Computed values

* C16H14N2O4Zn (P-1, No. 2): r2SCAN+rVV10 formation enthalpy -0.26 eV per atom
* Ca3Pt (Cmcm, No. 63): r2SCAN+rVV10 width of the hyperbolic region 0.00 eV, average interband ε₂ between 800 and 2500 nm 32
* GaNpSn2Br8 (P2/m, No. 10): r2SCAN+rVV10 E_above_hull 90 meV atom⁻¹, cohesion energy 3.31 eV per atom, crystallographic density Dx 4.71 g/cm3, SOC-corrected formation energy -1.058 eV per atom
* EuPdF6 (R-3, No. 148): r²SCAN magnetic polarization J 0.65 T
* K4Na2BiAs (P-6m2): HSE computed band-gap energy 0.45 eV
* RaLuAgS3 (C2/m): r2SCAN+SOC bandgap (r2SCAN, SOC included) 1.40 eV
* Ni2InSn2 (Pmmn, No. 59), 119Sn Mössbauer resonance: r²SCAN ⟨δ⟩ relative to CaSnO3 or SnO2 1.80 mm/s
* Cs3Pb2SnCl9 (P-3m1): r2SCAN+rVV10 me* 0.34 m0
* Ba6BiP3 (P2_1/m, No. 11): r2SCAN shifted to the HSE06 gap+SOC refractive index n for 589 nm light polarised at 46° to the c axis 3.22, refractive index along the b axis at 589 nm 3.18, principal refractive index at 589 nm (29° from a) 3.52
* Sc2Ga3Sn3 (Pmmm, No. 47): r²SCAN unscreened Drude plasma frequency ħω_p 6.05 eV, lowest principal unscreened plasma frequency 5.08 eV, lowest plasmon excitation energy 14.14 eV, plasmonic figure of merit −ε′/ε″ at 633 nm 0.62, solar absorptance of an opaque sample 27 %, visible light transmission (VLT) through a 10 nm film 16 %
* La2Au4InSn3 (P-4m2, No. 115): r²SCAN volume 24.3 A^3/atom
* Ca2Lu2Sn2O (I4/mmm): r²SCAN imaginary part of the interband dielectric function at 3 eV 9.9, imaginary part of the interband dielectric function at 5 eV 6.4
* CsIn2Cl3 (Pmc2_1, No. 26): r2SCAN+rVV10 shifted to the HSE06 gap computed absorption onset relative to the band gap 0.65 eV, lowest photon energy with direct absorption coefficient α_dir ≥ 10 μm⁻¹ 3.01 eV, direct-transition absorption coefficient α(589 nm) 0.00 per μm, photovoltaic efficiency limit of a 0.5 μm film from direct optical transitions 4.4 %
* MnTiSe3 (P2_1/m, No. 11): r2SCAN+rVV10 shifted to the HSE06 gap refractive index in the long-wavelength limit 3.53, high-frequency dielectric constant ε∞ 12.5, refractive index at 589 nm 4.20, static electronic birefringence 0.623, optical anisotropy Δn (589 nm) 0.924, lowest photon energy with direct absorption coefficient α_dir ≥ 1 μm⁻¹ 1.14 eV
* CeZn (Pm-3m, No. 221): r²SCAN reflectance (λ = 450 nm) 54 %, reflectance (λ = 550 nm) 63 %, reflectance (λ = 633 nm) 58 %, reflectance (λ = 650 nm) 57 %
* BaFeGe2 (C2/m): r²SCAN magnetic moment per atom 0.00 μB per atom
* KTiS2 (R-3m): r²SCAN unscreened Drude plasma frequency ħω_p 1.49 eV, lowest principal unscreened plasma frequency 0.02 eV, lowest plasmon excitation energy 1.35 eV, transparency window width above the plasmon energy 0.82 eV, solar absorptance of an opaque sample 74 %, visible light transmission (VLT) through a 10 nm film 84 %
* C10H24GaN3 (P-1, No. 2): r2SCAN+rVV10 shear modulus 6.5 GPa, modulus of elasticity 16.3 GPa, Poisson ratio (ν) 0.25, crystallographic density Dx 1.41 g/cm3, bulk modulus of elasticity 10.4 GPa, universal anisotropy factor AU 0.67
* Tb2DyYN4 (P2/m, No. 10): r²SCAN volume 14.8 A^3/atom
* SrCoZn2Ga (P4/mmm, No. 123): r²SCAN reflectance (λ = 450 nm) 50 %, reflectance (λ = 550 nm) 51 %, reflectance (λ = 633 nm) 52 %, reflectance (λ = 650 nm) 51 %
* Mg2VF6 (P4_2/mnm, No. 136): r2SCAN+U average spin moment per V atom including induced moments 3 μB
* NbCoPt2 (P4/mmm, No. 123): r²SCAN reflectance (λ = 450 nm) 60 %, reflectance (λ = 550 nm) 60 %, reflectance (λ = 633 nm) 59 %, reflectance (λ = 650 nm) 59 %
* Ba2InF7 (P2_1/c, No. 14): r²SCAN effective mass of electrons along the crystallographic b axis 0.60 m0, effective electron mass at 9° to the a direction 0.62 m0, electron effective mass along a direction 9° from the reciprocal axis c* 0.66 m0
* Ag3Ni(PO4)2 (C2/m, No. 12): r2SCAN+U (remark: elastically unstable) elastic stiffness constant C11 209 GPa, elastic stiffness constant C12 78.0 GPa, elastic stiffness constant C13 112 GPa, elastic stiffness constant C22 159 GPa, elastic stiffness constant C23 69.2 GPa, elastic stiffness constant C33 192 GPa